{"compound": "copper", "space_group": "Fm-3m, no. 225", "system": "pair of substitutional Zr and S atoms on the Cu sublattice, 108-site supercell, 2.56 Å apart, on lattice sites 2.53 Å apart, sharing no host neighbours", "method": "r²SCAN", "shortest S-Cu distance [Å]": 2.32, "displacement of S off the lattice site [Å]": 0.28}